Calculated properties

amorphous Si3N4 surface with 4.3 NH2 and 4.3 NH groups per nm², surface N atom (bonded to 2 H and Si, and to Hf of the adsorbate; 0.1 Å above the adsorbate-free surface's top heavy atom) beside intact adsorbed HfCl4, 0.86 nm⁻² coverage / PBEsol ΔSCF on r2SCAN+rVV10 geometries (remark: its lab check passed, but had no case like this; one small patch, and a learned potential made the glass; the surface is metastable, as it has a lower form) / core-level N 1s binding energy (from the vacuum level of the adsorbate-free surface, calibrated to one measured line): 403.38 eV / core-level N 1s binding-energy shift (relative to the substrate's own line): 2.21 eV